{"compound": "HfAu", "space_group": "P4/nmm, No. 129", "system": "(100) slab, terminated by HfAu over HfAu", "method": "r2SCAN", "surface formation energy [J m⁻²]": 2.1}
{"compound": "Ca3GeN3", "space_group": "R-3, No. 148", "system": "(10-11) slab, terminated by Ca over N", "method": "r2SCAN", "surface formation energy [J m⁻²]": 1.2}
{"compound": "Pt2ZrAl", "space_group": "P63/mmc", "system": "(10-10) surface, ending in half a plane of Al over Pt2Zr", "method": "r2SCAN", "surface formation energy [J m⁻²]": 2.1}
{"compound": "EuSn", "space_group": "Cmcm, No. 63", "system": "(001) slab, terminated by EuSn over EuSn", "method": "r2SCAN", "surface formation energy [J m⁻²]": 0.7}
{"compound": "ScFe4Al", "space_group": "F-43m, No. 216", "system": "(100) slab, terminated by half a layer of Sc over 2 Fe", "method": "r2SCAN", "surface formation energy [J m⁻²]": 2.1}
{"compound": "Au2Al", "space_group": "Pnma, No. 62", "system": "(013) slab, terminated by AuAl over Au", "method": "r2SCAN", "surface formation energy [J m⁻²]": 1.1}
{"compound": "CsCl-type silver fluoride", "system": "(111) slab, terminated by half a layer of Ag over F", "method": "r2SCAN", "surface formation energy [J m⁻²]": 0.5}
{"compound": "columbite nickel niobate", "system": "(010) slab, terminated by 6 O over Ni", "method": "r2SCAN+U", "surface formation energy [J m⁻²]": 1.1}